Compound, Symmetry, Case, Theory, Remark, Result
"bare, unpassivated (10-10) AlN", -, "Ta atom (bonded to 5 Cl, and to 2 N of the surface) of intact adsorbed TaCl5, at a coverage of 1.08/nm²", r²SCAN ΔSCF on r²SCAN+rVV10 geometries, "not checked against measurements; partly dissociated, with a bond stretched by over 18%; at best metastable, as a reacted form is lower; less sure, as electrons probably drifted into a level that the hole pulls down; less sure for a transition metal in a compound", core-level Ta 4f7/2 binding-energy shift (relative to Ta bonded to 5 Cl in gaseous TaCl5) -2.46 eV; final-state (screening) part of the Ta 4f7/2 shift (relative to Ta bonded to 5 Cl in gaseous TaCl5) -1.77 eV
ruthenium monosilicide (RuSi), "Pm-3m, #221", "Hf incorporated on the Si sublattice (HfSi), chemical potentials bounded by the elemental phases or spontaneous vacancy formation, competing compounds not considered", r2SCAN meta-GGA, not checked against measurements, "solution energy (Ru-rich, Hf from bulk Hf) -0.54 eV; solution energy (Si-rich, Hf from bulk Hf) -0.27 eV"
4H-SiC, P63mc, "Sc on Si's site next to interstitial O, 4H polytype, charge +1, spin 1, on the quasi-cubic site of Si, about C1 symmetry, nucleus: O with 1 C at 1.37 Å, 1 Si at 1.68 Å and 1 Sc at 2.03 Å, part of the defect, 1.37 Å from the atom with the most spin", HSE06 hybrid DFT, the ground state is unsure, net p spin on the atom (in its PAW sphere) 0.056 electrons
a bilayer of GaSe-type Ga2SSe (S-Ga-Ga-Se from the bottom) on PtSe2 sliding from AbC AccA to AbC BaaB stacking, -, "sites lettered from the bottom, anions in capitals, strained to a common lattice", DFT-LDA, not checked against measurements, lattice constant 3.648 Å; change in the electrostatic potential step (vacuum above minus below) -129.7 mV; switchable 2D polarization (half the magnitude of the change in the vertical dipole per area) 0.574 pC/m; sliding barrier (out of AbC BaaB stacking) 22.76 meV per unit cell; sliding barrier per area (out of AbC BaaB stacking) 1.975 meV/Å²; sliding barrier (out of AbC AccA stacking) 18.44 meV per unit cell
boron nitride (BN), "F-43m, #216", "C-C pair (CN–CB), charge +1, spin 1/2, about Cs symmetry, nucleus: N with 4 B at 1.54 to 1.59 Å, 2.59 Å from the atom with the most spin, mean of 2 alike", DD-PBE0 on HSE06 geometries, -, isotropic ¹⁴N hyperfine coupling a 3.74 MHz; axial ¹⁴N hyperfine coupling b (A∥ = a + 2b) 3.35 MHz; quadrupole coupling eQVzz/h of ¹⁴N 0.48 MHz; net spin on the atom (in its Voronoi cell) 0.050 electrons
cyclo[CCHCHCHCH](ads) + O(ads) → cyclo[CCCHCHCH](ads) + OH(ads) on Rh(100), -, -, harmonic transition-state theory on r²SCAN+rVV10//rev-vdW-DF2, the same calculation in rev-vdW-DF2 missed its lab check on barriers, "log10 of the forward rate constant in s⁻¹ (200 °C, per site at unit coverages) 0.8; log10 of the forward rate constant in s⁻¹ (300 °C, per site at unit coverages) 2.8; log10 of the forward rate constant in s⁻¹ (400 °C, per site at unit coverages) 4.2; log10 of the backward rate constant in s⁻¹ (300 °C, per site at unit coverages) 3.8"
product-side complex in the gas-phase protolytic ligand exchange Al(CH3)2Cl + H2O2 → Al(CH3)(OOH)Cl + CH4, -, multiplicity: singlet, ωB97M-V//ωB97X-D3(BJ), not checked against measurements, enthalpy at 298 K relative to the separated reactants -155.9 kJ/mol
amorphous 10:1:1 indium-gallium-zinc oxide, -, "O atom (bonded to 3 In; 2.93 Å from the defect) at an O vacancy holding one H (charge -1; as H on metal; the missing O was bonded to 2 In and 1 Ga; nearest metals In at 1.6 Å, In at 2.1 Å, Ga at 2.4 Å, Zn at 3.6 Å and In at 3.9 Å)", r2SCAN meta-GGA, "such values missed their lab check; a learned potential made the glass; it may ionize in a larger cell; metals trap two of the electrons, and in HSE06 such forms are almost never as stable as charge +1", quadrupole coupling C_Q of ¹⁷O 5.73 MHz; field-gradient asymmetry η 0.16
"Ge-substituted BP (F-43m, B-site dopant fraction 3.12%, dopant concentration 1.3×10²¹ cm⁻³)", -, "periodic dopants in charge state q = 0, undoped lattice parameters from r2SCAN, w/o SOC", HSE06 on r²SCAN geometries, this method missed its lab check, Fermi level above the valence band edge 2.118 eV; optical effective mass of the electrons 0.401 m_e; unscreened plasma energy 2.15 eV
amorphous gallium zinc oxide with an atomic Ga:Zn ratio of 1:1, -, "O atom (bonded to 2 Ga and 1 Zn at 1.82 to 2.05 Å), undefected host, quenched structure no. 5", r2SCAN meta-GGA, such values missed their lab check; a learned potential made the glass, quadrupole coupling C_Q of ¹⁷O 5.46 MHz; field-gradient asymmetry η 0.23
H-covered Al0.5Ga0.5N(0001), -, "reaction H* + H* → H2(g) (recombinative desorption) at two neighbouring top atoms (Ga-H and Ga-H), H on three top atoms in four, 1.02 nm² cell", HSE06-D3(BJ)//r²SCAN+rVV10, not checked against measurements; one random arrangement of the alloy, "reaction energy (to the separated products) 2.55 eV; reaction energy (to the adsorbed products, before desorption) 2.16 eV; desorption energy of the gaseous product 0.39 eV"
uncovered Co(0001) surface, -, "etch step SF6(g) → F (on 3 Co) + SF5 (on 2 Co), where the SF5 is held only through its F, with no bond from its S to the surface (SF6 breaking its S-F bond), lateral cell area of 0.84 nm²", RPBE//r²SCAN+rVV10, not checked against measurements; a lower path may exist, activation barrier (from the adsorbed state) 0.50 eV; transition-state energy (relative to the separated reactants) 0.68 eV; reverse barrier 2.30 eV; overall barrier (largest rise from any state to a later one) 0.68 eV
ZrB2, P6/mmm, "Cl trapped at a vacancy of Zr, Cl next to 4 B and 2 Zr", r2SCAN meta-GGA, -, Bader charge of Cl -0.67 e; Bader volume of Cl 14.8 Å³
reaction [TiO(C3H4O4)(H2O)4]²⁺ ⇌ [TiO(C3H3O4)(H2O)3]⁺ + H2O + H⁺ in aqueous solution, -, "ligand, in any protonation state: malonate", ωB97M-V/C-PCM//B3LYP-D4 with no outer waters and a literature proton hydration energy, the same calculation in ωB97M-V/SMD missed its lab check, pKa at 25 °C -12.4
O2 on clean Ru(10-10), -, "molecular adsorption, coverage 1.09 nm⁻²", vdW-DF2, "at best metastable, as a reacted form is lower in r2SCAN+rVV10", shortest bond from adsorbate O to surface Ru 2.21 Å
the gas-phase ligand exchange SiH3N(CH3)2 + Si(CH3)3(N(CH3)2) → SiH2(N(CH3)2)2 + SiH(CH3)3, -, -, transition-state theory with Eckart tunneling on r²SCAN-D4//ωB97X-D3(BJ), "not checked against measurements; part of the path wasn't followed, so the barrier may be higher", "log10 of the rate constant in cm³ molecule⁻¹ s⁻¹ (100 °C, high-pressure limit) -31.8; log10 of the rate constant in cm³ molecule⁻¹ s⁻¹ (200 °C, high-pressure limit) -28.7; log10 of the rate constant in cm³ molecule⁻¹ s⁻¹ (300 °C, high-pressure limit) -26.7; log10 of the rate constant in cm³ molecule⁻¹ s⁻¹ (400 °C, high-pressure limit) -25.2"